HfSi4V(010) surface (Amm2, No. 38), 7.1-Å-thick slab; WC; DOS within ~0.2 eV of E_F 0.421 states/eV per atom
N2TiZr(10-10) surface (R-3m, No. 166), 3.6-Å-thick slab; DFT (PBEsol); DOS within ~0.2 eV of E_F 0.666 states/eV per atom
LiAg, (10-10) film, about 8 Å thick; WC; DOS within ~0.2 eV of E_F 0.309 states/eV per atom
NiSiTi(100) surface (P4/nmm, No. 129), 9.0-Å-thick slab; DFT (PBE); DOS within ~0.2 eV of E_F 0.938 states/eV per atom